Calculated properties

## (0001) WCuAl surface (P3112, no. 151), 6.4 Å thin film
PBEsol results
DOS within ~0.2 eV of E_F: 0.698 states/eV per atom

## LaScZn2 (P4/mmm), (110) surface, 7.3 Å film
PBEsol results
DOS within ~0.2 eV of E_F: 1.009 states/eV per atom

## (100) Sr2In2Al surface (C2/m, no. 12), 10.4 Å thin film
PBEsol results
DOS within ~0.2 eV of E_F: 0.902 states/eV per atom

## Ni2Se3 (R-3c), (10-11) surface, 5.0 Å film
HSE06 results
DOS within ~0.2 eV of E_F: 0.387 states/eV per atom

## Ti2InN (R-3m), (11-20) surface, 6.1 Å film
HSE06 results
DOS within ~0.2 eV of E_F: 0.427 states/eV per atom

## (101) Nb2Pt surface (I4/mcm, no. 140), 10.0 Å thin film
r²SCAN results
DOS within ~0.2 eV of E_F: 0.964 states/eV per atom

## FePtNi2 (I-4m2, no. 119)
HSE06 results
DOS within ~0.2 eV of E_F: 0.285 states/eV per atom
spin polarization near the Fermi level: -35.33 %
maximum site-projected spin moment: 3.545 Bohr magnetons

## (110) TaNbMoMn surface (P4mm, no. 99), 8.8 Å thin film
r²SCAN results
remark: doubtful: the cells may be in different spin or electronic states, so their differences needn't come from the stated change
DOS within ~0.2 eV of E_F: 0.824 states/eV per atom

## VTe2 (R3m), sheet, 4 layers
rev-vdW-DF2 results
DOS within ~0.2 eV of E_F: 0.407 states/eV per atom
spin polarization near the Fermi level: -39.08 %
maximum site-projected spin moment: 0.921 Bohr magnetons

## UIr2Ge2 (P4/nmm, no. 129)
HSE06 results
remark: not the ground state
DOS within ~0.2 eV of E_F: 0.375 states/eV per atom
spin polarization near the Fermi level: 15.84 %
maximum site-projected spin moment: 2.156 Bohr magnetons

## (110) VNi2Zn surface (P4/mmm, no. 123), 7.2 Å thin film
LDA results
DOS within ~0.2 eV of E_F: 1.001 states/eV per atom

## Nb5Mo4 (I4/mmm, no. 139)
r²SCAN results
DOS within ~0.2 eV of E_F: 0.639 states/eV per atom